Computed values

r²SCAN run on AuPd (P-6m2, #187), using the PtPd cell parameters finished: calculated bandgap = 0.00 eV
DD-RSH-CAM run on hexagonal BN finished: calculated bandgap = 6.80 eV [observed: band gap 6.4 eV (hexagonal, approximate)]
GLLB-SC run on BeCdO2 (I-42d, #122) finished: calculated bandgap = 3.04 eV
r2SCAN+D3(BJ) run on Hf3Se2Te4 (P-3m1) finished: calculated bandgap = 0.00 eV